{"formula": "mercury cadmium telluride Hg4CdTe5", "sg": "No. 119", "xc": "DFT (r2SCAN)", "energy of formation [eV per atom]": -0.26}
{"formula": "Cs3RbPb4Br12", "sg": "Pm", "xc": "DFT (r2SCAN)", "energy of formation [eV per atom]": -1.61}